DFT results

| Crystal | Space group | Case | Theory | Remark | Result |
|---|---|---|---|---|---|
| HfZr3O8 | P-4m2 | -1.6% biaxial strain in the (001) plane | HSE06 | - | calculated direct gap E$_{g}$,dir 5.954 eV |
| FeZnO2 | P-6m2 | on the lattice of MnZnO2 | PBEsol | - | net magnetic moment μ 1.0 μB/atom |
| VF$_{2}$ | P4$_{2}$/mnm, #136 | - | r2SCAN | - | net magnetic moment μ 1.0 μB/atom |
| PdNiSn8 | C222 | - | PBEsol | - | formation energy -0.2 eV per atom |
| TiNi2Zn | Fm-3m | - | vdW-DF-C09 | - | V/N 12 Å³ per atom |
| MgGa$_{2}$GeN$_{4}$ | I-4, #82 | +3% biaxial strain in the (110) plane | PBEsol | - | elastic strain energy 23.44 meV per atom; ⟨σ$_{∥}$⟩ (tension positive) 10.48 GPa |
| SrCaRe2Bi4 | P4mm | - | LDA | - | V/N 25 Å³ per atom |
| Pb3HfTi2O9 | Cmmm | - | PBE | - | V/N 13 Å³ per atom |
| PtAgCuIn | Pmmm | - | r2SCAN | doubtful: it includes the strain energy of another functional's geometry | formation energy -0.2 eV per atom |
| LaYO$_{3}$ | P3m1, #156 | - | GW (G₀W₀@PBE) | - | calculated E$_{gap}$ 5.5 eV |
| ScYAl$_{2}$N$_{4}$ | P2/m, #10 | - | PBEsol | - | harmonic mean of the directional hole effective masses 0.459 mₑ; G$_{Hill}$ 128.9 GPa; Hill-averaged Young's modulus 322.0 GPa |
| Suzuki-type Li6MgBr8 | Fm-3m | - | PBEsol | - | V/N 21 Å³ per atom |
| PbAl$_{2}$HfO$_{6}$ | P4/mmm, #123 | - | PBE | - | lowest optical phonon frequency at Γ (imaginary shown as negative) -220.5 1/cm; direction-averaged optical dielectric constant 6.269; orientationally averaged refractive index in the long-wavelength limit 2.504; double refraction (n$_{e}$ − n$_{o}$) -0.166 |
| In$_{7}$GaAs$_{8}$ | Pm, #6 | - | PBE+D4 | - | calculated E$_{gap}$ 0.0 eV |
| CdZnSeTe | Pmm2 | -2.4% biaxial strain in the (100) plane, other dimensions held | PBE | without LO-TO splitting | maximum zone-center phonon frequency (no LO-TO splitting) 189 1/cm |
| NbSTe | R3m, #160 | - | PBE+D3(BJ) | - | DOS within ~0.2 eV of E$_{F}$ 1.056 states/eV per atom; average v$_{F}$ 2.065 10⁵ m/s |